Computed values

## thortveitite (scandium disilicate) (space group C2/m), -3% isotropic strain within the (100) plane
mBEEF results
strain energy E$_s$: 18.62 meV/atom
⟨σ$_∥$⟩ (tension positive): -8.098 GPa

## aluminum arsenate (space group I$\bar{4}$), +2% isotropic strain within the (001) plane
MS-PBEl results
strain energy E$_s$: 1.084 meV/atom
⟨σ$_∥$⟩ (tension positive): 0.726 GPa

## Li$_2$KCs$_3$P$_2$ (space group Pm), sheared by +1.12% between the [001] and [010] axes
DFT-r2SCAN results
strain energy E$_s$: 0.107 meV/atom
σ$_{shear}$: 0.090 GPa

## TiSi$_3$C$_4$ (space group Pmm2), +1% isotropic strain within the (001) plane
SevenNet-l3i5 (machine-learned potential) results
strain energy E$_s$: 1.598 meV/atom
⟨σ$_∥$⟩ (tension positive): 2.326 GPa

## BiNiLa (space group F$\bar{4}$3m), sheared by +3.6% between the [001] and [110] axes
DFT (LDA) results
strain energy E$_s$: 2.849 meV/atom
σ$_{shear}$: 1.050 GPa

## PbSiO3 (space group Pm-3m), -1.5% biaxial strain in the (001) plane
PET-OMat-S (machine-learned potential) results
strain energy E$_s$: 3.809 meV/atom
⟨σ$_∥$⟩ (tension positive): -3.904 GPa

## ordered GeS₀.₂Se₀.₂Te₀.₆ (space group Cm), -1% equibiaxial strain in (001)
DFT-r2SCAN results
strain energy E$_s$: 0.877 meV/atom
⟨σ$_∥$⟩ (tension positive): -0.560 GPa

## BaCN2 (space group R-3m), +1% biaxial strain in the (0001) plane, other dimensions held
SCAN+rVV10 results
strain energy E$_s$: 0.907 meV/atom
⟨σ$_∥$⟩ (tension positive): 1.052 GPa

## PtCo$_2$Ti (space group P4/mmm), -2.25% isotropic strain within the (001) plane
EAM (force field) results
remark: doubtful: it relaxed to a cell whose proportions differ from the given one's by over 8%
strain energy E$_s$: 6.445 meV/atom
⟨σ$_∥$⟩ (tension positive): -3.606 GPa

## SnSi3 (space group P-4m2), +3% uniaxial strain along [100], other dimensions held
SCAN results
strain energy E$_s$: 10.14 meV/atom
uniaxial stress (+ tensile, − compressive): 4.506 GPa

## 4H-SiC (space group P63mc), -1.2% biaxial strain in the (0001) plane
DFT-PBEsol results
strain energy E$_s$: 5.932 meV/atom
⟨σ$_∥$⟩ (tension positive): -7.553 GPa

## SiTe2 (space group Ibam), -1.5% biaxial strain in the (001) plane
r2SCAN+D3(BJ) results
strain energy E$_s$: 1.346 meV/atom
⟨σ$_∥$⟩ (tension positive): -0.436 GPa

## gallium monochloride (space group C2/m), sheared by +2.4% between the [100] and [010] axes
optPBE-vdW results
strain energy E$_s$: 0.578 meV/atom
σ$_{shear}$: 0.268 GPa

## rutile tin dioxide, -1% isotropic strain within the (100) plane
optB88-vdW results
strain energy E$_s$: 1.982 meV/atom
⟨σ$_∥$⟩ (tension positive): -2.424 GPa

## Na3InP2 (space group Ibam), -3% biaxial strain in the (001) plane
PET-OMat-S (machine-learned potential) results
strain energy E$_s$: 5.809 meV/atom
⟨σ$_∥$⟩ (tension positive): -1.145 GPa

## RbCsH$_2$S$_2$ (space group Pm), -0.75% isotropic strain within the (100) plane
PET-OMat-S (machine-learned potential) results
strain energy E$_s$: 0.200 meV/atom
⟨σ$_∥$⟩ (tension positive): -0.138 GPa

## PdSr$_3$As$_4$ (space group Immm), -1.2% isotropic strain within the (001) plane
DFT-HSE06 results
strain energy E$_s$: 2.467 meV/atom
⟨σ$_∥$⟩ (tension positive): -1.210 GPa

## CsLi2BiBr6 (space group R-3), +1% biaxial strain in the (10-10) plane
DFT-r2SCAN results
strain energy E$_s$: 0.554 meV/atom
⟨σ$_∥$⟩ (tension positive): 0.234 GPa

## SnCd$_3$Se$_4$ (space group I$\bar{4}$2m), -2% [100] uniaxial strain
r2SCAN+D3(BJ) results
strain energy E$_s$: 0.536 meV/atom
uniaxial stress (+ tensile, − compressive): -0.267 GPa

## Au$_2$Nb$_3$ (space group I4/mmm), -2.4% isotropic strain within the (001) plane
MACE-MPA-0 (machine-learned potential) results
strain energy E$_s$: 15.24 meV/atom
⟨σ$_∥$⟩ (tension positive): -5.072 GPa

## KCsSb$_2$SSe$_3$ (space group P1), -2.25% isotropic strain within the (001) plane
SevenNet-0 (machine-learned potential) results
strain energy E$_s$: 1.945 meV/atom
⟨σ$_∥$⟩ (tension positive): -0.363 GPa

## ordered Si$_{0.5}$Ge$_{0.5}$ (space group R$\bar{3}$m), -1.5% isotropic strain within the (0001) plane
Tersoff (force field) results
strain energy E$_s$: 6.124 meV/atom
⟨σ$_∥$⟩ (tension positive): -3.135 GPa

## Pb$_2$Cu$_2$ScCa (space group P$\bar{3}$m1), +1.5% isotropic strain within the (0001) plane
DFT-HSE06 results
remark: doubtful
strain energy E$_s$: 4.584 meV/atom

## chalcopyrite LiInTe2 (space group I-42d), +1.6% biaxial strain in the (110) plane
DFT-PBEsol results
strain energy E$_s$: 2.294 meV/atom
⟨σ$_∥$⟩ (tension positive): 0.711 GPa

## scheelite hafnium germanate, under biaxial strain of +2.4% in the (001) plane, other dimensions fixed
SevenNet-l3i5 (machine-learned potential) results
strain energy E$_s$: 20.42 meV/atom
⟨σ$_∥$⟩ (tension positive): 12.30 GPa

## Na2CsNbO4 (space group I-42m), -2% biaxial strain in the (001) plane
DFT-r2SCAN results
strain energy E$_s$: 4.253 meV/atom
⟨σ$_∥$⟩ (tension positive): -1.911 GPa

## B$_3$NP$_2$ (space group Imm2), -1.5% [010] uniaxial strain
DFT-r2SCAN results
strain energy E$_s$: 3.603 meV/atom
uniaxial stress (+ tensile, − compressive): -7.869 GPa

## SnCdCuAgSeS$_3$ (space group P1), +1.5% isotropic strain within the (010) plane
DFT-r2SCAN results
strain energy E$_s$: 2.312 meV/atom
⟨σ$_∥$⟩ (tension positive): 1.050 GPa

## Cd$_3$Mg$_3$Se$_2$Te$_4$ (space group P3m1), +0.5% isotropic strain within the (0001) plane
MACE-MPA-0 (machine-learned potential) results
strain energy E$_s$: 0.327 meV/atom
⟨σ$_∥$⟩ (tension positive): 0.312 GPa

## AlAuZr (space group F$\bar{4}$3m), under biaxial strain of +2% in the (001) plane, other dimensions fixed
PET-OMat-S (machine-learned potential) results
strain energy E$_s$: 12.81 meV/atom
⟨σ$_∥$⟩ (tension positive): 4.678 GPa

## AlBN$_2$ (space group Pmn2$_1$), +3% isotropic strain within the (100) plane
DFT-PBEsol results
strain energy E$_s$: 27.45 meV/atom
⟨σ$_∥$⟩ (tension positive): 17.74 GPa

## AlGaNP (space group P1), +2.25% uniaxial strain along [100]
DFT-PBEsol results
strain energy E$_s$: 2.731 meV/atom
uniaxial stress (+ tensile, − compressive): 2.924 GPa